| compound | case | method | remark | energy of the transition state less that on the clean surface, both relative to the gas [eV] |
|---|---|---|---|---|
| HCOOH* → HCOO* + H* on Mo(110) precovered with 8.9 Cl/nm² | supercell area of 1.12 nm² | rev-vdW-DF2 | this method missed its lab check on clean surfaces' barriers; the layer rearranges into a higher form than its reference, and a lower one may exist; it binds differently on the clean surface | 1.35 |
| reaction Rh(CH3C(O)CHC(CH2)O)(acac)2* → Rh(acac)2* + CH3C(O)CHC(CH2)O* on Rh(111) precovered with 15.9 Si per nm² | 1.57 nm² cell, acac: acetylacetonate | rev-vdW-DF2 | this method missed its lab check on clean surfaces' barriers; the saddle has no imaginary mode on a rigid slab; the saddle is mainly another motion than the bond's breaking; it binds differently on the clean surface; the clean surface's cell may differ in width | 0.11 |
| the reaction Ru(EtCp)(dmpd)* → Ru(cyclo[C(CHCH3)CHCHCHCH])(dmpd)* + H* on Ru(0001) precovered with 7.5 NH per nm² | 1.59 nm² cell, dmpd: 2,4-dimethylpentadienyl | r2SCAN+rVV10//rev-vdW-DF2 | the same calculation in rev-vdW-DF2 missed its lab check on clean surfaces' barriers; it binds differently on the clean surface | 1.27 |
| the reaction BH* → B* + H* on Ir(211) precovered with 14.6 F per nm² | 1.09 nm² cell | rev-vdW-DF2 | this method missed its lab check on clean surfaces' barriers; the layer has a lower arrangement that the search missed; the layer rearranges into a lower form than its reference; the clean surface's value is doubtful; the top lies below the separated reactants or products | 1.52 |